amorphous SiO2 with 4.1 OH per nm², reaction O-H* + HfCl4 → O-HfCl3* + HCl at a full inhibitor layer of butylphosphonic acid (bound by BuPO3H2 + OH* → PC4H10O3* + H2O; 3.4 per nm²), less one molecule per cell,, 1.45 nm² cell, gas at 10 Pa by transition-state theory on ωB97M-V//r2SCAN+rVV10 (remark: not checked against measurements; one patch of a glass that a learned potential made; the slab has a lower form; with estimated vibrations) -> log10 of the rate constant of the reaction from the adsorbed state in s⁻¹ (250 °C) -0.6